| crystal | symmetry | case | functional | result |
|---|---|---|---|---|
| CaAu2Ge2 | I4/mmm, No. 139 | in the CaPd2Ge2 lattice | r²SCAN+SOC | density of states within about 0.2 eV of the Fermi level 0.258 states/eV per atom |
| BSi2As | I-42d, No. 122 | - | PBEsol | shear modulus (Hill average) 84.02 GPa; Young's modulus (Hill average) 201.5 GPa; elastic constant C11 197.8 GPa; elastic constant C12 68.33 GPa; elastic constant C13 69.83 GPa; elastic constant C33 192.2 GPa |